1. surface reaction C2H6_ads → C2H5_ads + H_ads on single-crystal Rh(211): harmonic transition-state theory on optB88-vdW//rev-vdW-DF2 (remark: the same calculation in rev-vdW-DF2 missed its lab check on barriers) log10 of the forward rate constant in s⁻¹ at 200 °C 7.8, log10 of the forward rate constant in s⁻¹ at 300 °C 8.5, log10 of the forward rate constant in s⁻¹ at 400 °C 9.1, log10 k_b (s⁻¹ per site, unit coverages) at 300 °C 6.4, log10 of the reactive sticking probability at 300 °C -2.5
2. amorphous SiO2 with a methylated surface, used as a model of SiOCH, having 2.8 Si-CH3 and 1.4 OH per square nanometer, reaction O-H* + SiMe3(OMe) → O-SiMe3* + MeOH (SiMe3(OMe) = methoxytrimethylsilane), at a gas pressure of 10 Pa, in a 1.45 nm² simulation cell: transition-state theory on rev-vdW-DF2//r2SCAN+rVV10 (remark: this method missed its lab check on sticking probabilities; one patch of a glass that a learned potential made; the slab may have a lower form) log₁₀ of the net reaction rate per surface site (s⁻¹) at 150 °C, side reactions ignored -9.3, log₁₀ of the net reaction rate per surface site (s⁻¹) at 250 °C, side reactions ignored -8.0, log₁₀ of the net reaction rate per surface site (s⁻¹) at 350 °C, side reactions ignored -7.1, log₁₀ of the net reaction rate per surface site (s⁻¹) at 450 °C, side reactions ignored -6.4
3. cubic GaP in F-43m, P vacancy at the (111) coherent twin boundary, rotational twin, charge state +1: r2SCAN (VASP) (remark: not checked against measurements; uncertain by about 0.005 eV from the potential step across the fault) dopant segregation energy at the site closest to the fault plane, taken from the side of the polar fault with the lower dopant energy, negative values meaning segregation is favored -0.014 eV, dopant segregation energy at the most favorable site near the fault, taken from the side of the polar fault with the lower dopant energy, negative values meaning segregation is favored -0.049 eV
4. gaseous SnF(NH2)3, name: triamidofluorotin: binary-encounter-Bethe (BEB) theory on Hartree-Fock orbitals with an ωB97M-V threshold (remark: not checked against measurements) total electron-impact ionization cross section Q_ion(100 eV) 11.5 Å², total electron-impact ionization cross section Q_ion(200 eV) 9.46 Å², total electron-impact ionization cross section Q_ion(500 eV) 5.71 Å², total electron-impact ionization cross section Q_ion(1000 eV) 3.50 Å²
5. TS(IrH(CO)4 + SiH4 → Ir(SiH3)(CO)4 + H2, gas-phase silylation), singlet pathway: ωB97X-D3(BJ) bond-breaking Ir···H distance 1.73 angstrom, Mayer bond index of the breaking Ir···H bond 0.48, bond-breaking H···Si distance 1.67 angstrom, Mayer bond index of the breaking H···Si bond 0.59, r_Ir–Si (forming bond) 2.59 angstrom, BO_Mayer(Ir–Si) of the forming bond 0.50
6. GeCl4 adsorbed on bare α-Al2O3(0001), coverage 0.73 per nm², intact: RPBE-D3//r2SCAN+rVV10 (remark: not checked against measurements; at best metastable, as a reacted form is lower in r2SCAN+rVV10) adsorption energy E_ads (negative = exothermic) -0.62 eV
7. ZrO2 in P42/nmc, Mn on Zr's site: hybrid DFT (HSE06) (remark: this charge state isn't settled) closest manganese–oxygen distance, charge state -3 2.11 angstrom, Mn displacement from the ideal lattice site, charge state -3 0.02 angstrom
8. pristine Co(0001), dicarbonyl(methylcyclopentadienyl)(nitrosyl)molybdenum adsorbed, at a gas pressure of 10 Pa, in a 0.84 nm² simulation cell: transition-state theory on optB88-vdW//r2SCAN+rVV10 (remark: not checked against measurements) log10 of the equilibrium fractional coverage by the intact molecule at 250 °C, ignoring reactions 0.0
9. the gas-phase reaction MoI4 → MoI3 + I: a collision-limit estimate on r2SCAN-D4//PBE0-D3(BJ) (remark: not checked against measurements) upper bound on log10(k∞/s⁻¹) at 200 °C -8.9, upper bound on log10(k∞/s⁻¹) at 300 °C -4.3, upper bound on log10(k∞/s⁻¹) at 400 °C -1.0
10. tetragonal Mo5Si3 in I4/mcm: RPBE + Boltzmann transport (remark: the same calculation in r2SCAN missed its lab check; the mean free path is too short for Boltzmann transport to be reliable) λ_a at 295 K, electron mean free path from (ρλ)_a/ρ_ph,a 3.43 nm, electron mean free path λ along c at 295 K, from the ρλ product and the phonon-limited resistivity 3.20 nm, current-weighted electron MFP along a at 295 K 3.85 nm, λ_e along c (current-weighted, T = 295 K) 3.72 nm
11. 5-layer stack of WSe2 in AbA CaC BcB CaC AcA stacking, stacking sequence read from the bottom up, capital letters denote anions: rev-vdW-DF2 (remark: not checked against measurements) atom-averaged electrostatic potential of layer 2 minus that of layer 1 (counting from the bottom) 62.0 mV, atom-averaged electrostatic potential of layer 3 minus that of layer 2 (counting from the bottom) 52.1 mV, atom-averaged electrostatic potential of layer 4 minus that of layer 3 (counting from the bottom) -51.3 mV, atom-averaged electrostatic potential of layer 5 minus that of layer 4 (counting from the bottom) -10.8 mV
12. F⁻-induced Ge–Si bond scission in the SiGe model cluster Ge(GeH3)(SiH3)(OH)-SiH3 in water, microsolvated by 3 additional H2O, c(etchant) = 1 mol/L, direct path without an adduct: ωB97M-V/SMD//B3LYP-D4 (remark: this method missed its lab check; no saddle was found, so a constrained structure stands in for it) ΔG‡ of the first step (concerted Ge–F formation and Ge–Si cleavage) measured from the separated reactants at 25 °C 140.4 kJ/mol
13. C-segregated Mo(110)/Ru(0001) coincidence interface, areal solute density 1/1.05 nm⁻², commensurate 15:16 surface cells, θ = 24.7°, ε(Ru) = 3%, 0.9%: DFT (r2SCAN) (remark: this method missed its lab check; an idealized interface, with no sites tried inside the Ru) Rice-Wang change in work of separation per solute atom, solute on the Ru fracture surface (negative if embrittling) -0.38 eV, areal change in interface separation energy caused by the solute, solute left on the Ru surface -0.06 J/m2
14. electron-impact dissociative attachment of MoOS2 gas forming MoOS and S⁻: ωB97M-V//ωB97X-D3(BJ) (remark: not checked against measurements; unsure, as CCSD(T) disagrees) thermodynamic energy threshold E_thr at 0 K 1.84 eV
15. otherwise clean Si(001)-2×1, reaction PHC(CH3)3* → PH* + H* + CH2C(CH3)2(g) (β-hydride elimination; the group's β H atom goes to a surface Si atom that is three or more bonds from its site) at the two atoms of one dimer (Si-PHC(CH3)3 and Si-H), 2.36 nm² cell: transition-state theory on r2SCAN+rVV10 (remark: not checked against measurements; the surface rearranged as it relaxed) log10 k (k in s⁻¹) at 400 °C 1.0, log10 k (k in s⁻¹) at 600 °C 3.8, log10 k (k in s⁻¹) at 800 °C 5.6, log10 k (k in s⁻¹) at 1000 °C 6.8
16. uncharged 180° domain wall in an SnS-type monolayer of GeSe, started on a row with an upper metal, two walls per 10 cells: DFT-LDA (remark: not checked against measurements; the walls overlap; the wall may be at a saddle, and functionals differ widely) σ_DW (negative if stripe domains are more stable) 29.51 meV/Å, maximum polar displacement between domain walls normalized to the single-domain value 0.80
17. CuAu-ordered GaAlAs2 in P-4m2, Ag on Ga's site, an ordered alloy: hybrid DFT (HSE06) (remark: a charge may not be stable) max. stable charge state q 1 e
18. N adatom on Mo(321) precovered with 9.0 C atoms per nm², surface cell area 1.11 nm²: rev-vdW-DF2 (remark: the surface itself rearranges; the search may have missed a lower arrangement of the layer; may include a further rebuilding of the surface) q_Bader(ads) -1.05 e, ΔΦ (after minus before adsorption) 0.29 eV, ω_max of the adsorbate (harmonic) 691 cm^-1
19. Ti grown pseudomorphically on Pd(111): rev-vdW-DF2 (remark: the same calculation in r2SCAN+rVV10 missed its lab check on wetting) ΔE_f (ML 1) per atom vs. unstrained bulk metal, negative for wetting -0.29 eV, incremental formation energy per atom of layer 2 vs. unstrained bulk metal -0.11 eV, incremental formation energy per atom of layer 3 vs. unstrained bulk metal 0.12 eV, γ(1 ML/substrate) − γ(bare substrate), with μ_metal = E_bulk -0.70 J/m2, binding energy per atom of the first monolayer relative to free atoms (positive = bound) 5.67 eV, energy per film atom to move the first monolayer from on top of the substrate to just below its top layer -1.21 eV
20. amorphous HfO2 with 6.7 OH/nm², reaction [C6H5S]* + HfCl4 → Cl* + [C6H5S]HfCl3 at a full inhibitor layer of benzenethiol (bound by PhSH + OH* → C6H5S* + H2O; 4.2 per nm²), less one molecule per cell,, 1.19 nm² supercell: HSE06-D3(BJ)//r2SCAN+rVV10 (remark: not checked against measurements; from a constrained structure, not a true saddle; one patch of a glass that a learned potential made; the products lie above the transition state) TS energy relative to separated reactants -0.83 eV
21. tetragonal Ni8Bi8SI in P4, crystal structure from r2SCAN: PBEsol + Boltzmann transport with a constant relaxation time (remark: the same calculation in r2SCAN missed its lab check on Hall coefficients for a constant mean free path; a component's sign depends on the scattering that is assumed; so anisotropic that a polycrystal's value can lie far from the mean) ordinary low-field Hall coefficient R_H for B ∥ a at 295 K (negative for electrons) -1.85 ×10⁻¹⁰ m³/C, low-field ordinary Hall coefficient R_H at 295 K for B ∥ c -15.0 ×10⁻¹⁰ m³/C, orientationally averaged weak-field ordinary Hall coefficient at 295 K -6.23 ×10⁻¹⁰ m³/C
22. sinoite (Si2ON2), Sn on the Si site: hybrid DFT (HSE06) (remark: this charge state isn't settled) closest tin–oxygen distance, charge state 0 1.91 angstrom, Sn displacement from the ideal lattice site, charge state 0 0.13 angstrom, closest tin–nitrogen distance, charge state -2 2.06 angstrom, Sn displacement from the ideal lattice site, charge state -2 0.58 angstrom
23. cubic C in Fd-3m, divacancy, charge +1, spin 1/2, about Cs symmetry, nucleus: C with 3 C at 1.49 to 1.51 Å, 2.64 Å from the atom with the most spin: r2SCAN on HSE06 geometries (remark: may be spin-contaminated) N↑ − N↓ in the atom's Voronoi cell -0.344 electrons
24. pristine (111) face of Cu2O, ordered monolayer of C6H6O (R-OH → RO* + H*, R = phenyl, H* on a surface anion): rev-vdW-DF2 (remark: not checked against measurements; a non-stoichiometric surface may be more stable; a small difference, which magnifies errors; at one density or more, not every molecule is bonded to the surface; at one density or more, protons moved, so the layer isn't quite the equation's product; at one density or more, includes a rearrangement of the surface) reaction energy ΔE_r per molecule inserted into the monolayer (from 3.23 to 4.84 molecules/nm², negative if downhill) -0.9 eV